Simulation summary

Crystal	Symmetry	Case	Theory	Result
Cs2NiBrCl5	I4mm, #107	-	DFT (PBEsol)	C33 16.28 GPa; C44 7.25 GPa; isotropic Poisson ratio (VRH) 0.271; longitudinal sound speed in the polycrystalline material 2.344 km/s; transverse elastic wave velocity in the polycrystal 1.313 km/s; Debye temperature from elastic constants 141.7 K
Zr6CAs	R-3, #148	-	DFT (PBEsol)	C33 188.3 GPa; C44 27.51 GPa; isotropic Poisson ratio (VRH) 0.362; longitudinal sound speed in the polycrystalline material 4.695 km/s; transverse elastic wave velocity in the polycrystal 2.184 km/s; Debye temperature from elastic constants 272.1 K
Ni2AuIn2	P3m1	-	DFT (PBEsol)	C33 261.1 GPa; C44 36.07 GPa; isotropic Poisson ratio (VRH) 0.347; longitudinal sound speed in the polycrystalline material 4.134 km/s; transverse elastic wave velocity in the polycrystal 2.000 km/s; Debye temperature from elastic constants 262.5 K
RbCoO2	P63/mmc, #194	-	AM05	C33 258.1 GPa; C44 65.84 GPa; isotropic Poisson ratio (VRH) 0.256; longitudinal sound speed in the polycrystalline material 6.290 km/s; transverse elastic wave velocity in the polycrystal 3.604 km/s; Debye temperature from elastic constants 523.8 K
CsAgO	I4/mmm, #139	-	CAM-B3LYP	C33 39.18 GPa; C44 5.81 GPa; isotropic Poisson ratio (VRH) 0.339; longitudinal sound speed in the polycrystalline material 2.646 km/s; transverse elastic wave velocity in the polycrystal 1.305 km/s; Debye temperature from elastic constants 143.1 K
Sc4BiSe3	I4/mmm, #139	-	hybrid DFT (HSE06)	C33 195.1 GPa; C44 26.58 GPa; isotropic Poisson ratio (VRH) 0.280; longitudinal sound speed in the polycrystalline material 4.815 km/s; transverse elastic wave velocity in the polycrystal 2.662 km/s; Debye temperature from elastic constants 315.4 K
Ti5Se4	I4/m, #87	-	DFT (PBEsol)	C33 171.8 GPa; C44 68.74 GPa; isotropic Poisson ratio (VRH) 0.265; longitudinal sound speed in the polycrystalline material 5.289 km/s; transverse elastic wave velocity in the polycrystal 2.991 km/s; Debye temperature from elastic constants 381.3 K
La2CoPtC	P4/mmm, #123	using the La2CoAuC cell parameters	DFT (PBEsol)	C33 291.3 GPa; C44 15.24 GPa; largest local magnetic moment (spin contribution) 0.000 μB; isotropic Poisson ratio (VRH) 0.336; longitudinal sound speed in the polycrystalline material 4.052 km/s; transverse elastic wave velocity in the polycrystal 2.013 km/s
Pd5AuSn3	P63/mcm	-	DFT (PBEsol)	C33 233.3 GPa; C44 28.96 GPa; isotropic Poisson ratio (VRH) 0.377; longitudinal sound speed in the polycrystalline material 4.244 km/s; transverse elastic wave velocity in the polycrystal 1.886 km/s; Debye temperature from elastic constants 247.5 K
Y2GeC	P63/mmc	-	hybrid DFT (HSE06)	C33 197.3 GPa; C44 59.12 GPa; isotropic Poisson ratio (VRH) 0.220; longitudinal sound speed in the polycrystalline material 5.708 km/s; transverse elastic wave velocity in the polycrystal 3.421 km/s; Debye temperature from elastic constants 409.5 K
V3Ta2Al	P4/mmm, #123	-	DFT (PBEsol)	C33 282.6 GPa; C44 56.55 GPa; isotropic Poisson ratio (VRH) 0.339; longitudinal sound speed in the polycrystalline material 5.134 km/s; transverse elastic wave velocity in the polycrystal 2.537 km/s; Debye temperature from elastic constants 344.3 K
Ga5PSb4	I-4	at 3 GPa	DFT (r2SCAN)	C33 110.3 GPa; C44 51.21 GPa; isotropic Poisson ratio (VRH) 0.265; longitudinal sound speed in the polycrystalline material 4.729 km/s; transverse elastic wave velocity in the polycrystal 2.676 km/s; Debye temperature from elastic constants 300.4 K
PbGe7	P-4m2, #115	-	GFN1-xTB (tight binding)	C33 93.19 GPa; C44 30.09 GPa; isotropic Poisson ratio (VRH) 0.321; longitudinal sound speed in the polycrystalline material 4.183 km/s; transverse elastic wave velocity in the polycrystal 2.147 km/s; Debye temperature from elastic constants 241.2 K
CoSnBi	R-3m, #166	-	rVV10	C33 58.29 GPa; C44 30.52 GPa; isotropic Poisson ratio (VRH) 0.335; longitudinal sound speed in the polycrystalline material 3.134 km/s; transverse elastic wave velocity in the polycrystal 1.562 km/s; Debye temperature from elastic constants 183.4 K
Y3Ru2Al	P4/mmm, #123	-	DFT (PBEsol)	C33 126.6 GPa; C44 44.40 GPa; isotropic Poisson ratio (VRH) 0.297; longitudinal sound speed in the polycrystalline material 4.833 km/s; transverse elastic wave velocity in the polycrystal 2.594 km/s; Debye temperature from elastic constants 316.2 K
Y5As	R-3m, #166	-	DFT (r2SCAN)	C33 71.44 GPa; C44 14.71 GPa; isotropic Poisson ratio (VRH) 0.306; longitudinal sound speed in the polycrystalline material 3.852 km/s; transverse elastic wave velocity in the polycrystal 2.038 km/s; Debye temperature from elastic constants 213.6 K
Hf3ZrO2Te2	P3m1	on the lattice of Hf3ZrC2Te2	DFT (r2SCAN)	C33 239.6 GPa; C44 36.96 GPa; isotropic Poisson ratio (VRH) 0.360; longitudinal sound speed in the polycrystalline material 4.023 km/s; transverse elastic wave velocity in the polycrystal 1.880 km/s; Debye temperature from elastic constants 241.7 K
Ni5Au2Sb	I4/mmm, #139	-	DFT (r2SCAN)	C33 206.1 GPa; C44 88.64 GPa; isotropic Poisson ratio (VRH) 0.374; longitudinal sound speed in the polycrystalline material 4.468 km/s; transverse elastic wave velocity in the polycrystal 2.006 km/s; Debye temperature from elastic constants 284.6 K
Ta2CoCu	I4/mmm, #139	-	DFT (PBEsol)	C33 292.5 GPa; C44 95.46 GPa; isotropic Poisson ratio (VRH) 0.375
Cs3NbO8	I-42m, #121	-	hybrid DFT (HSE06)	C33 33.00 GPa; C44 8.36 GPa; isotropic Poisson ratio (VRH) 0.323; longitudinal sound speed in the polycrystalline material 3.024 km/s; transverse elastic wave velocity in the polycrystal 1.545 km/s; Debye temperature from elastic constants 191.2 K
RhCu6Pt	P-6m2, #187	-	DFT (r2SCAN)	C33 301.4 GPa; C44 40.08 GPa; isotropic Poisson ratio (VRH) 0.395; longitudinal sound speed in the polycrystalline material 4.614 km/s; transverse elastic wave velocity in the polycrystal 1.926 km/s; Debye temperature from elastic constants 280.8 K
IrNiP	P4/nmm	-	DFT (PBEsol)	C33 483.7 GPa; C44 75.26 GPa; isotropic Poisson ratio (VRH) 0.359; longitudinal sound speed in the polycrystalline material 5.414 km/s; transverse elastic wave velocity in the polycrystal 2.538 km/s; Debye temperature from elastic constants 372.3 K
CsAgPtF6	P312, #149	-	DFT (PBEsol)	C33 22.58 GPa; C44 10.19 GPa; isotropic Poisson ratio (VRH) 0.375; longitudinal sound speed in the polycrystalline material 2.566 km/s; transverse elastic wave velocity in the polycrystal 1.147 km/s; Debye temperature from elastic constants 140.3 K
Ti2Te	P63/mmc, #194	-	hybrid DFT (HSE06)	C33 239.3 GPa; C44 83.38 GPa; isotropic Poisson ratio (VRH) 0.262; longitudinal sound speed in the polycrystalline material 5.498 km/s; transverse elastic wave velocity in the polycrystal 3.122 km/s; Debye temperature from elastic constants 382.6 K
Sr4SbAsBr2	I-4m2	-	DFT (r2SCAN)	C33 33.87 GPa; C44 14.54 GPa; isotropic Poisson ratio (VRH) 0.231; longitudinal sound speed in the polycrystalline material 3.530 km/s; transverse elastic wave velocity in the polycrystal 2.089 km/s; Debye temperature from elastic constants 210.8 K
Ca2TaCo4Si3	P-4m2, #115	-	DFT (r2SCAN)	C33 172.5 GPa; C44 66.43 GPa; isotropic Poisson ratio (VRH) 0.295; longitudinal sound speed in the polycrystalline material 5.793 km/s; transverse elastic wave velocity in the polycrystal 3.125 km/s; Debye temperature from elastic constants 418.0 K
Sr4IrAg3	R-3m, #166	-	hybrid DFT (HSE06)	C33 64.14 GPa; C44 16.82 GPa; isotropic Poisson ratio (VRH) 0.296; longitudinal sound speed in the polycrystalline material 2.942 km/s; transverse elastic wave velocity in the polycrystal 1.584 km/s; Debye temperature from elastic constants 172.3 K
ordered In0.75Ga0.25N	I-42m, #121	-	DFT (r2SCAN)	C33 197.9 GPa; C44 98.34 GPa; isotropic Poisson ratio (VRH) 0.310; empirical-model Hv 9.934 GPa; longitudinal sound speed in the polycrystalline material 5.952 km/s; transverse elastic wave velocity in the polycrystal 3.125 km/s
WZnAl2	I-4m2, #119	-	DFT (PBEsol)	C33 308.8 GPa; C44 112.8 GPa; isotropic Poisson ratio (VRH) 0.219; longitudinal sound speed in the polycrystalline material 5.919 km/s; transverse elastic wave velocity in the polycrystal 3.549 km/s; Debye temperature from elastic constants 480.2 K
Hf2NbS5Te	P3m1, #156	-	rVV10	C33 47.02 GPa; C44 11.55 GPa; isotropic Poisson ratio (VRH) 0.248
Rh3Cd2In	P4/mmm, #123	-	DFT (PBEsol)	C33 210.0 GPa; C44 103.0 GPa; isotropic Poisson ratio (VRH) 0.323; longitudinal sound speed in the polycrystalline material 4.773 km/s; transverse elastic wave velocity in the polycrystal 2.439 km/s; Debye temperature from elastic constants 322.9 K
Ta2MnIn	P4/mmm	-	DFT (PBEsol)	C33 265.4 GPa; C44 47.17 GPa; isotropic Poisson ratio (VRH) 0.319; longitudinal sound speed in the polycrystalline material 4.500 km/s; transverse elastic wave velocity in the polycrystal 2.318 km/s; Debye temperature from elastic constants 302.9 K